Computed values

compound  case  theory  remark  Hf 4f7/2 binding energy (referenced to the vacuum level of the adsorbate-free surface, calibrated to one measured line) [eV]
amine-functionalized monoclinic HfO2(001) bearing 3.8 bridging NH2 and 3.8 bridging OH groups per square nanometer  surface Hf atom (bonded to 6 O and N, and to F of the adsorbate; 1.6 Å below the adsorbate-free surface's top heavy atom) beside intact adsorbed MoF6, coverage 0.95 per nm²  r²SCAN ΔSCF on r²SCAN+rVV10 geometries  its lab check passed, but had no case like this; the surface is metastable, as it has a lower form; its calibration, in a metal, may not carry over; at best metastable, as a reacted form is lower; less sure for a transition metal in a compound  21.21